Computed values

gaseous CH2OH⁻ (singlet, anion of: hydroxymethyl radical) was studied in ωB97X-D3(BJ) (remark: the ion is at best metastable), where its Hirshfeld group charge of CH2 equals -0.72 e and its Hirshfeld group charge of OH equals -0.28 e.